DFT results

ZrTa2SiC4(11-20) slab (P3m1, #156), d_slab = 8.4 Å
functional: HISS+SOC
calculated energy gap: 0.00 eV